## PdRb2O2 (space group Cmc21, orthorhombic)
PBEsol results
bulk elastic modulus: 56 GPa